Simulation summary

HSE06 predicts that In on Hf's site near the interface of amorphous HfO2 on amorphous InGaZn4O7 (2.0 Å into the amorphous HfO2 from interface 2, at a site bonded to 8 O) (remark: one site in one model; includes a wider rearrangement of the stack; not converged with the cell's size; this method missed its lab check) has a transition level above valence band of amorphous InGaZn4O7 (0/-1) of 1.36 eV, a transition level below conduction band of amorphous InGaZn4O7 (0/-1) of 1.11 eV, a transition level above valence band of amorphous HfO2 (0/-1) of 1.32 eV and a transition level below conduction band of amorphous HfO2 (0/-1) of 4.23 eV. HSE06 gives O-deficient site (V_O) with added S close to the a-Al2O3/a-InGaZn4O7 interface (0.1 Å into the a-Al2O3 from interface 1) (remark: one site in one model; the glass itself may hold the carrier; the defect moves or rebonds away from this site; its depth differs with its charge; this method missed its lab check) a transition level above valence band of amorphous InGaZn4O7 (+6/+2) of 0.94 eV.